| Crystal | Symmetry | Functional | Density of states N(E) averaged over approximately EF ± 0.2 eV [states/eV per atom] |
|---|---|---|---|
| HfNb4 | C2/m, #12 | r²SCAN | 1.379 |